Computed values

Pd substituting for Pt in A15 Nb3Pt in Pm-3n (1 in 8) was studied in PBEsol, where its substitutional energy equals 1.0 eV.
Within SevenNet-l3i5+D3(BJ) (machine-learned potential), an arsenic-on-nitrogen substitution in Ga₃NP₂ in P3m1, no. 156 (substitution level 1/4) is found to have a substitutional energy of -0.7 eV.
Within PBEsol, a fluorine-on-oxygen substitution (site 3 of 8) in Hf₂TiVO₈ in Pm, no. 6 (substitution level 1/16) is found to have a substitutional energy of 0.2 eV.
Within rev-vdW-DF2, a lithium-on-germanium substitution in GeSb₂Te₄ in R3̄m, no. 166 (substitution level 1/4) (remark: doubtful: it includes the strain energy of another functional's geometry) is found to have a substitutional energy of -1.1 eV.
Ga substituting for Sn in SnSi3C4 in P-43m (1 in 4) was studied in revPBE, where its substitutional energy equals -0.1 eV.
Pb substituting for In in In2GaAlO6 in P-6m2 (1 in 6) was studied in PBEsol, where its substitutional energy equals 2.6 eV.
A tantalum-on-hafnium substitution (site 1 of 2) in Hf₂Si₃C₅ in Cm, no. 8 (substitution level 1/6) was studied in PBE (remark: doubtful: it relaxed to a cell whose proportions differ from the given one's by over 8%), where its substitutional energy equals 0.5 eV.
Within PBE, an indium-on-cadmium substitution in MgCdSSe in P3m1, no. 156 (substitution level 1/9) (remark: doubtful: it includes the strain energy of another functional's geometry) is found to have a substitutional energy of 0.9 eV.